First-principles data

crystal, symmetry, system, method, remark, computed energy gap [eV], experiment
CoGa₂VTe₆, No. 166, -, r²SCAN+rVV10, -, 0.00, -
Cs₂CaTe₂, No. 72, -, DFT-r2SCAN, -, 2.72, -
Nd₂Zr₃N₃, No. 11, -, DFT-r2SCAN, 4f levels left out, 0.00, -
Ge₃Se₄, No. 11, -, r²SCAN+rVV10, -, 0.00, -
KLaTc₂O₆, No. 31, -, DFT-HSE06, -, 2.65, -
SbTeI, P3m1, -, G0W0 with spin-orbit coupling, -, 0.90, "SbTeI (phase not stated): optical gap = 1.25 eV (along c, E parallel to c)"
Cs₃CI₂, No. 167, -, DFT-HSE06, -, 3.23, -
LiB₂O₂N, No. 119, -, DFT-r2SCAN, -, 5.85, -
RbEuS₂, No. 166, -, DFT-HSE06, -, 1.02, -
ScRhCu₂, No. 28, treated as non-magnetic, DFT-r2SCAN, -, 0.00, -
Zn₅Cr₂N₇, No. 9, -, DFT-r2SCAN, -, 0.00, -
Ga₂TeF₄, No. 14, -, r²SCAN+rVV10, -, 1.07, -